Computed values

InAl3N3P (Pm), neutral antisite P on the N sublattice (PN) (site 3 of 3), 32-atom simulation cell, with respect to the elemental phases | r²SCAN+D3(BJ) | formation energy 1.9 eV
Sn2PtS6, neutral S monovacancy (VS) (next to 1 Pt and 2 Sn) in a sheet, 27-atom simulation cell, with respect to the elemental phases | r²SCAN+rVV10 (remark: doubtful: it includes the strain energy of another functional's geometry) | formation energy 2.2 eV
Cd6STe5 (P3m1), neutral Cd vacancy (site 1 of 6), 36-atom cell, from the pure elements | r²SCAN+D3(BJ)-ATM (remark: doubtful: it includes the strain energy of another functional's geometry) | formation energy 3.3 eV
V5Co (Cmmm), neutral C at an interstitial site (C_i), 36-atom supercell, Co-rich conditions | BEEF-vdW (remark: doubtful: it includes the strain energy of another functional's geometry) | formation energy -0.3 eV
Pb6S4SeTe (Cm), neutral Pb monovacancy (VPb) (next to 1 S, 2 Se and 2 Te), 36-atom simulation cell, with respect to the elemental phases | PET-OMAD-S (machine-learned potential) (remark: doubtful: it includes the strain energy of another functional's geometry) | formation energy 1.8 eV
ZrNb2N3 (P-6m2), neutral antisite Nb on the Zr sublattice (NbZr), 48-atom simulation cell, with respect to the elemental phases | MACE-MPA-0 (machine-learned potential) | formation energy 1.2 eV
YCuF6 (R-3), neutral F monovacancy (VF), 32-atom simulation cell, with respect to the elemental phases | DFT-PBEsol | formation energy 1.9 eV
YIr6Ge3Si (P-6m2), neutral Ir interstitial, 33-atom cell, from the pure elements | DFT-HSE06 (remark: doubtful: it includes the strain energy of another functional's geometry) | formation energy 4.0 eV